Calculated properties

compound & system & method & remark & surface-ward force on the departing fragment at 15.62 fs [eV/Å] & surface-ward force on the departing fragment at 34.13 fs [eV/Å] & surface-ward force on the departing fragment at 52.71 fs [eV/Å] & surface-ward force on the departing fragment at 76.64 fs [eV/Å] & surface-ward force on the departing fragment at 103.64 fs [eV/Å] & surface-ward force on the departing fragment at 133.47 fs [eV/Å] \\
\hline
monoclinic HfO₂(1̄11), initially bare, with O replaced by 2 F at 5.3 per nm² & recoil ejection of HfF4 from the surface, HfF₄ (bridging ligands included) given a 15.76 eV kick normal to and out of the surface, 3 Hf-O, 1 Hf-F and 4 F-Hf bonds to the surface, Hf lying 1.86 Å below the top atom, 1.31 nm² lateral cell, 0 K, one MD run, desorbing fragment = kicked atoms with retained ligands, minus any that broke loose & r2SCAN molecular dynamics & may be off, as the trajectory didn't conserve energy well & 6.63 & 6.52 & 5.48 & 2.93 & 0.34 & 2.46 \\